Simulation summary

When scandium iron aluminum silicide (Sc$_{3}$FeAl$_{3}$Si$_{2}$) (space group P-62m) (spin-paired calculation) is calculated with DFT-r2SCAN, the shear modulus μ is 88 GPa and the E-modulus is 210 GPa.